Calculated properties

| Compound | Space group | Case | Functional | Electron affinity (EA) [eV] | experiment |
|---|---|---|---|---|---|
| hexagonal CdTe(112̄0) | - | 6.9 Å thick | optB88-vdW | 3.86 | CdTe (zinc blende, F-43m): electron affinity = 4.28 eV (300 K) |
| BaPbSSe | R3m | (11-20) surface, 9.0 Å film | rSCAN | 2.12 | - |
| InGaSSe | No. 156 | 2D sheet, 3L | LDA | 5.08 | - |
| YInAl₂N₄(112̄0) | No. 160 | 7.8 Å thick | PBE | 2.94 | - |
| wurtzite ZnTe(112̄0) | No. 186 | 8.6 Å thick | HSE06@PBE | 2.85 | ZnTe (cubic, F-43m): electron affinity = 3.53 eV (298 K) |
| HgTe(110) | No. 216 | 14.1 Å thick | HSE06 | 4.58 | HgTe (F-43m): electron affinity = 5.5 eV |
| MgO | - | slab cut parallel to the (001) plane, film thickness ~8 Å | r2SCAN | 1.20 | - |
| wurtzite ZnS | P63mc | (10-10) surface, 6.6 Å film | HSE06@PBE | 3.24 | ZnS (zincblende, F-43m): electron affinity = 3.9 eV |
| HgZnTe₂(112̄0) | No. 160 | 8.9 Å thick | r2SCAN | 3.90 | - |
| SnGeO4 | P21/c | (010) surface, 9.3 Å film | PBEsol | 6.37 | - |
| ZrGeO₄(010) | No. 65 | 6.7 Å thick | PBE | 5.57 | - |
| Ge2N2O | Cmc21 | (110) surface, 19.7 Å film | PBEsol | 4.57 | - |